DFT results

formula; space group; functional; E_mix (ref. GaAs and AlAs, both P63mc) [meV per atom]
AlGaAs2; Cm; PBE+D3(BJ); 2.691